Simulation summary

Crystal; Space group; Functional; Bulk modulus [GPa]
NaTa2O6; Fd-3m; MACE-MPA-0 (machine-learned potential); 88
Ta3Sb; Pm-3n; r²SCAN; 200
ordered ZnTe₀.₅Se₀.₅; Pmc2₁, no. 26; GGA-PBEsol; 57
YLuO3; R3c; MACE-MPA-0+D3(BJ) (machine-learned potential); 150
ordered InP₀.₆As₀.₄; R3m, no. 160; PET-OMat-S (machine-learned potential); 53
Hf3S5Se; R3; PBE+D3(BJ); 39
ZrVS₄; Pc, no. 7; MACE-MPA-0 (machine-learned potential); 84
LaCu2Pt3; Cmmm; PET-OMat-S (machine-learned potential); 141
PbSiGe₂; Cm, no. 8; PET-OMAD-S (machine-learned potential); 54
ordered Cs₀.₇₅K₀.₂₅Cl; Im3̄m, no. 229; GGA-PBE; 15
TiMoWSnS₈; P1̄, no. 2; GFN1-xTB (tight binding); 31
Zr₂AlSb; Pmn2₁, no. 31; PET-MAD-S 1.6 (machine-learned potential); 107
Li₃AgBe₄P₄; I4mm, no. 107; PET-OMat-S (machine-learned potential); 71
CoNiB; Ima2, no. 46; MACE-MPA-0 (machine-learned potential); 246
FeRuZnGe; I4/mmm, no. 139; PET-OMat-S (machine-learned potential); 135
Ge₇Si₅; C2, no. 5; GFN1-xTB (tight binding); 75